ordered Na$_{0.5}$Li$_{0.5}$MgF$_{3}$ (R3) / DFT (PBEsol) / formation enthalpy -3.24 eV atom⁻¹
Rh$_{2}$CdIn intermetallic (R$\bar{3}$m) / r2SCAN meta-GGA / formation enthalpy -0.38 eV atom⁻¹
NiCuZn (P4mm) / r2SCAN meta-GGA / formation enthalpy -0.13 eV atom⁻¹
ScRuSi (P-62m) / r2SCAN+rVV10 / formation enthalpy -0.97 eV atom⁻¹
CsRbHfCl6 (F-43m) / r2SCAN meta-GGA / formation enthalpy -2.32 eV atom⁻¹
(NO$_{2}$)ClF$_{4}$ (I4/mcm) / r2SCAN+D4 / formation enthalpy -0.56 eV atom⁻¹
thorium telluride (Th$_{2}$Te$_{5}$) (I4/mmm) / r2SCAN+rVV10 / formation enthalpy -1.09 eV atom⁻¹
K$_{2}$NaSi$_{3}$B$_{2}$O$_{10}$Cl (P1) / r2SCAN meta-GGA / formation enthalpy -2.69 eV atom⁻¹